First-principles data

cubic cesium chromium fluoride (Cs2CrF6) (space group Fm-3m, No. 225), (110)-oriented surface, 12.6 Å thick / DFT-r2SCAN (remark: doubtful: the cells may differ in a second way, such as a distortion that only some of them made, so their differences needn't come from the stated change) / mean nearest-neighbour distance 2.105 Å / closest atom–atom distance 1.813 Å
tetragonal scandium indium aluminum nitride (Sc2InAlN4) (space group P4/mmm, No. 123), (110)-oriented surface, 8.9 Å thick / DFT-HSE06 / mean nearest-neighbour distance 2.096 Å / extent of the slab's atomic coordinates along the surface normal 6.926 Å / closest atom–atom distance 1.971 Å
monoclinic Lu2Si2O7 (lutetium disilicate) (space group P2_1/c, No. 14), (010)-oriented surface, 15.9 Å thick / DFT-HSE06 / mean nearest-neighbour distance 1.725 Å / extent of the slab's atomic coordinates along the surface normal 15.00 Å / closest atom–atom distance 1.609 Å
CdHg3ZnTe5 (space group R3m), (11-20) surface, 4.5 Å film / DFT-r2SCAN / mean nearest-neighbour distance 2.706 Å / extent of the slab's atomic coordinates along the surface normal 2.890 Å / closest atom–atom distance 2.568 Å
trigonal cesium lithium chromium bromide (Cs2LiCrBr6) (space group P-3m1, No. 164), (11-20)-oriented surface, 11.2 Å thick / DFT-r2SCAN / mean nearest-neighbour distance 2.741 Å / extent of the slab's atomic coordinates along the surface normal 11.07 Å / closest atom–atom distance 2.483 Å
hexagonal magnesium iridium platinum silicide (Mg4IrPtSi2) (space group P-6m2, No. 187), (11-20)-oriented surface, 8.4 Å thick / DFT-r2SCAN / mean nearest-neighbour distance 2.559 Å / extent of the slab's atomic coordinates along the surface normal 6.775 Å / closest atom–atom distance 2.290 Å
orthorhombic HgSe (mercury(II) selenide) (space group Pmmn, No. 59), (100)-oriented surface, 8.7 Å thick / DFT-PBEsol / mean nearest-neighbour distance 2.599 Å / extent of the slab's atomic coordinates along the surface normal 7.105 Å / closest atom–atom distance 2.564 Å
cubic Ca-La-Zn-In compound CaLaZnIn (space group F-43m, No. 216), (110)-oriented surface, 8.0 Å thick / DFT-r2SCAN / mean nearest-neighbour distance 3.202 Å / extent of the slab's atomic coordinates along the surface normal 5.587 Å / closest atom–atom distance 3.075 Å